## Fe$_{8}$P (space group R-3, No. 148), transition: Curie
PBE force theorem, mean field results
Curie point from molecular-field theory with force-theorem exchange constants: 1624 K

## CoFeLu (space group Imma, No. 74), transition: Curie
PBE force theorem, mean field results
Curie point from molecular-field theory with force-theorem exchange constants: 1157 K

## Fe3Co4Ga (space group Im-3m), transition: Curie
PBE force theorem, mean field results
Curie point from molecular-field theory with force-theorem exchange constants: 1833 K

## ordered Fe$_{3}$Ga$_{0.5}$Al$_{0.5}$ (space group P4/mmm, No. 123), transition: Curie
PBE force theorem, mean field results
Curie point from molecular-field theory with force-theorem exchange constants: 1734 K